First-principles data

- SnTa2CGe2 in P3m1: r2SCAN+rVV10 DOS within ~0.2 eV of E_F 0.508 states/eV per atom
- HfSTe, isolated sheet, biaxial in-plane strain ε = +1.5%: HSE06@PBE (remark: doubtful) E_vac − E_CBM 4.90 eV
- InGaSc2N4 in P-42m: DFT (PBE) (remark: without LO-TO splitting) top zone-centre optical mode 620 1/cm
- trigonal Mo2SSe2Te in P3m1, shear strain of +2.25% between the [11-20] and [0001] directions: GW (G0W0@PBE) (remark: doubtful) theoretical bandgap 0.87 eV
- monoclinic MgZn4O5 in C2/m, under uniaxial strain of +0.75% in the [001] direction: DFT (r2SCAN) distance from oxygen to the furthest atom in its first coordination sphere 2.146 Å, strain averaged over the two transverse directions -0.194 %
- KBBF (KBe2BO3F2) in R32, -2.25% biaxial strain in the (0001) plane, other dimensions held: DFT (PBE) minimum optical phonon frequency ω_min at the Γ point (imaginary modes negative) 61.29 1/cm, relative permittivity ε_r (electronic contribution, averaged over directions) 2.176, long-wavelength refractive index n_∞ averaged over polarisation directions 1.475, n_e − n_o -0.084 [measured: unstrained KBe2BO3F2 (R32): refractive index 1.406 (single crystal, at 589.3 nm, along c, oil immersion), size of the birefringence 0.0848 (single crystal, at 546 nm)]
- tetragonal La2ScAlO6 in I4/m, biaxially strained by +1% in the (001) plane: MACE-MPA-0 (machine-learned potential) E_strained − E_unstrained 2.212 meV/atom, half-trace of the in-plane stress tensor (compression negative) 2.837 GPa
- monoclinic VPtTe4 in P2/m: PBE+D3(BJ) formation energy -0.27 eV/atom